Formula & Space group & Case & Functional & Remark & Result \\
\hline
Cd2 S3 Te1 Zn2 & P3m1 & (11$\bar{2}$0) surface plane, 10.1 Å film & PBEsol & - & average nearest-neighbor distance ⟨d$_{NN}$⟩ 2.393 angstrom; extent of the slab's atomic coordinates along the surface normal 9.484 angstrom; minimum atomic pair distance r$_{min}$ 2.239 angstrom \\
ZrTi3N4 & C2/m & - & PBEsol & - & formation energy -1.89 eV/atom \\
Ge1 Pb1 & P3m1 & (11$\bar{2}$0) surface plane, 5.8 Å film & AM05 & - & near-Fermi-level density of states (DOS, window half-width ≈ 0.2 eV) 0.247 states/eV per atom \\
Mo2 S3 Se1 & Cm & - & LDA & doubtful & CBM effective mass 0.63 m_e \\
MoSe2 & - & Nb substituting for Mo in a sheet, 14.3% Nb & SCAN & doubtful: the moment doesn't fit the electron count, so bands are partly filled on this k-mesh & total magnetization of the cell 0.556 μB; highest spin magnetic moment among all atomic sites 0.088 μB \\
Ge1 N4 Si2 & P2$_1$/m & (010) surface plane, 7.4 Å film & PBEsol & - & electron affinity χ 4.80 eV \\
CdHgTe2 & P3m1 & (11-20) surface, 6.9 Å film & PBEsol & - & E$_{surf}$ 0.20 J m-2 \\
Ge1 Ru2 Si1 & P2$_1$ & (100) surface plane, 19.2 Å film & r²SCAN & - & E$_{surf}$ 1.94 J m-2 \\
Al5 Cu3 Ru2 & C2/m & (100) surface plane, 6.1 Å film & PBEsol & - & electron work function 4.60 eV \\
InSb & - & (110) film, about 9 Å thick, with N for the outermost Sb & r²SCAN & - & electron work function 4.74 eV \\
C1 N1 Nb2 & R$\bar{3}$m & neutral nitrogen vacancy, 28-atom cell & LDA & - & near-Fermi-level density of states (DOS, window half-width ≈ 0.4 eV) 0.339 states/eV per atom \\
Si4C3Ge & Amm2 & neutral Cu interstitial, 32-atom cell, from the pure elements & optB86b-vdW & doubtful: it includes the strain energy of another functional's geometry & ΔE$_f$ 2.82 eV \\
Ga1 In3 S4 & Cm & - & SCAN & - & calculated direct band gap 1.115 eV \\
In3GaPAs3 & R3m & neutral Ga vacancy, 32-atom cell, from the pure elements & PBEsol & - & ΔE$_f$ 3.26 eV \\
Ag3 Au1 & P6$_3$/mmc & (0001) surface plane, 11.8 Å film & LDA & doubtful & near-Fermi-level density of states (DOS, window half-width ≈ 0.2 eV) 0.373 states/eV per atom \\
Al2 As1 In5 P6 & Imm2 & - & PBE & - & cell parameter a 4.135 angstrom; cell parameter along the b axis 4.143 angstrom; cell length c 41.05 angstrom \\